Calculations on Cl1 O4 P1 Sn2 in Cmcm with r2SCAN+rVV10 yield a K_0 of 40 GPa. With DFT (r2SCAN), we obtain for Ba6 Hf4 Ir1 O36 Ta7 Tl6 in P3m1 a K_0 of 187 GPa. Calculations on SrVN2 in P4/nmm with DFT (r2SCAN) yield a K_0 of 130 GPa. Calculations on Al2 Fe1 Rh1 in P4/mmm with DFT (r2SCAN) yield a K_0 of 156 GPa.